With MS2, we obtain for SrAg2S2 (space group I4_1/amd) a calculated smallest direct gap of 2.208 eV.

Calculations on NiCo (space group Fddd) with r²SCAN+rVV10 yield an atomic volume of 11 A^3/atom.

Calculations on Sr2PbSnO6 (space group P21/c) with MACE-MPA-0 (machine-learned potential) yield a Hill shear modulus of 60.36 GPa, a modulus of elasticity (Hill average) of 155.9 GPa, a Poisson's ratio (Voigt–Reuss–Hill average) of 0.291, a polycrystalline longitudinal sound velocity of 5.479 km s⁻¹, a speed of sound (shear waves, polycrystal) of 2.975 km s⁻¹ and a Debye temperature from elastic wave velocities of 404.9 K.

With DFT (PBEsol), we obtain for Ba2SrLa3Ca6 (space group I4mm) a near-Fermi-level density of states (DOS, window half-width ≈ 0.4 eV) of 1.501 states/eV per atom, a Hill shear modulus of 9.95 GPa, a modulus of elasticity (Hill average) of 25.06 GPa, a highest zone-center phonon frequency of the computed cell of 152.8 cm^-1, a mixing energy relative to BaSr2Ca3 and BaLa2Ca3 in the P4/mmm structure of 14.36 meV per atom and a Poisson's ratio (Voigt–Reuss–Hill average) of 0.259.

With evGW@r²SCAN, we obtain for Ca2Mg4SSe5 (space group P-1) a calculated band gap of 4.4 eV.

Calculations on Sc2RuNi (space group P4/mmm) with r²SCAN+rVV10 yield a near-Fermi-level density of states (DOS, window half-width ≈ 0.2 eV) of 0.367 states/eV per atom and a mean magnitude of the group velocity on the Fermi surface of 4.666 10⁵ m/s.

Calculations on HfZrMoTe6 (space group P3m1) with rVV10 yield a lowest zone-centre optic mode frequency (negative when imaginary) of 21.34 cm^-1.

With HSE06 hybrid DFT, we obtain for Au2Al2SeS3 (space group C2) (same cell size and shape as Ag2Al2SeS3) a calculated band gap of 2.7 eV.

With r2SCAN meta-GGA, we obtain for Li8SF6 (space group R-3) a me* of 0.67 m₀.

With optB88-vdW, we obtain for ordered Al0.8Ga0.2N (space group Immm) a reciprocal of the direction-averaged inverse hole effective mass of 0.676 m₀.

With r2SCAN meta-GGA, we obtain for TaNbWMo (space group P4mm) an atomic volume of 17 A^3/atom.

Calculations on ScRhCu2 (space group P4/mmm) with MS-B86bl yield an atomic volume of 14 A^3/atom.